With PBEsol, we obtain for a (11-20)-oriented LiFeSSe surface in P3m1, No. 156 (5.3 Å thick film) (remark: doubtful) an E_vac − E_F of 4.84 eV.
Calculations on In2AsP in P-4m2 with PBE yield a ρ_calc of 4.973 g/cm^3, a mean nearest-neighbor separation of 2.616 Å, a mean As–neighbor distance (4 nearest neighbors) of 2.660 Å and a mean P–neighbor distance (4 nearest neighbors) of 2.601 Å.